Computed values

| Compound | Space group | System | Theory | Remark | Result |
|---|---|---|---|---|---|
| Mg₄SnTe₂Se₃ | Cm | - | r2SCAN+rVV10 | doubtful | hole effective mass (harmonic mean over directions) 0.974 mₑ |
| AgCu3Al3 | R3m | - | EAM (force field) | - | G_H 30.28 GPa; isotropic Young's modulus in the Voigt–Reuss–Hill (VRH) scheme 82.28 GPa; second-order elastic constant C11 148.1 GPa; second-order elastic constant C12 80.71 GPa; second-order elastic constant C13 71.93 GPa; second-order elastic constant C33 131.3 GPa |
| Pt₃Se₄Te₂ | R3 | sulfur on the tellurium site (site 2 of 2), 1/8 substitution | rev-vdW-DF2 | - | substitution energy E_sub -0.04 eV |
| inverse spinel nickel manganite | Imma | neutral vacant oxygen site (next to 2 Mn and 2 Ni), cell size N_atoms = 28 | DFT (PBEsol) | - | net spin magnetization integrated over the cell 0.001 μB; highest spin magnetic moment among all atomic sites 4.133 μB |
| W₂Se₃Te | Pmm2 | bismuth on the tungsten site (site 1 of 4), 1/8 substitution | rVV10 | - | net spin magnetization integrated over the cell 0.991 μB; highest spin magnetic moment among all atomic sites 0.200 μB |
| (100)-oriented CdZn₄SSe₄ surface | I4̄m2 | 8.0 Å thick film | DFT (r2SCAN) | - | VBM depth below vacuum 5.87 eV |
| BaAuGa | P2₁3 | neutral vacant gallium site, 24-atom cell, chemical potentials of the pure elements | DFT (r2SCAN) | doubtful: it includes the strain energy of another functional's geometry | defect formation energy 2.06 eV |
| YLu₃Zn₄P₄O₄ | Pm | - | vdW-DF2 | - | calculated electronic band gap 1.25 eV |
| titanium monosulfide | P6̄m2 | phosphorus on the sulfur site, 1/27 substitution | r2SCAN+D3(BJ) | - | D(E) averaged from about 0.4 eV below to about 0.4 eV above E_F 0.315 states/eV per atom |
| (110)-oriented ZrTi₄ surface | I4/m | 13.9 Å thick film | DFT (r2SCAN) | - | D(E) averaged from about 0.2 eV below to about 0.2 eV above E_F 1.381 states/eV per atom |
| NbSn₃S₇Se | P3m1 | bismuth on the tin site (site 3 of 3), 1/9 substitution | HSE06+D3(BJ) | - | substitution energy E_sub 1.77 eV |
| Ta7Nb9 | Pm-3m | - | DFT (PBEsol) | - | D(E) averaged from about 0.4 eV below to about 0.4 eV above E_F 1.373 states/eV per atom |